When GdCoPbSi2 (space group Fmm2, no. 42) is calculated with DFT (PBEsol), the D(E) averaged from about 0.4 eV below to about 0.4 eV above EF is 0.702 states/eV per atom, the electron spin polarization in an energy window around EF is -48.45 % and the largest local spin magnetic moment μ_spin is 6.923 Bohr magnetons.